First-principles data

[r2SCAN] ScNi5 (F-43m): Sc 3d PDOS at EF (states/eV/Sc atom) = 0.45, Ni 3d PDOS at EF (states/eV/Ni atom) = 1.05
[r2SCAN] Sr2GaAl3 intermetallic (Pmm2): unscreened plasma frequency = 3.59 eV, rms electron group velocity at EF = 5.38 ×10⁵ m/s, figure of merit ρ0λ = 21.8 ×10⁻¹⁶ Ω m², minimum unscreened plasma frequency = 2.77 eV, Drude plasma energy (maximum over directions) = 4.02 eV, best-axis ρλ = 17.8 ×10⁻¹⁶ Ω m²
[r2SCAN] strontium calcium magnesium silicide SrCaMg2Si2 (P-3m1): real dielectric function ε1(633 nm) = 15, imaginary part of the dielectric function at 633 nm = 26
[r2SCAN+rVV10] TaTeBr9 (P2_1/m): average Bader charge of Ta = 2.30 e, average Bader charge of Te = 1.43 e, average Bader charge of Br = -0.41 e